compound & space group & case & method & remark & result \\
\hline
CaZn₁₁ & I4₁/amd & r²SCAN geometry & HSE06 + Boltzmann transport with a constant mean free path & the same calculation in r2SCAN missed its lab check; the mean Hall coefficient's sign depends on the scattering that is assumed & ordinary R_H at 295 K (H ∥ a, low-field limit, negative if electron-like) 2.79 ×10⁻¹⁰ m³/C; ordinary Hall coefficient R_0 in the low-field limit (T = 295 K, H ∥ c, negative for electrons) 2.82 ×10⁻¹⁰ m³/C; low-field ordinary Hall constant at 295 K, averaged over field directions (positive if hole-like) 2.80 ×10⁻¹⁰ m³/C \\
a-SiO₂ with a surface OH coverage of 4.1 per nm² & - & HfI4 adsorbed on a full inhibitor layer of (dimethylamino)trimethylsilane (bound by SiMe3(NMe2) + H* → SiC3H9* + C2H7N; 2.8 per nm²), less one molecule per cell,, supercell area 1.45 nm², p_gas = 10 Pa & transition-state theory on rev-vdW-DF2//r²SCAN+rVV10 & not checked against measurements; one patch of a glass that a learned potential made; the slab has a lower form; with estimated vibrations & log10(θ) at adsorption-desorption equilibrium for the intact molecule, 250 °C, reactions ignored -9.2 \\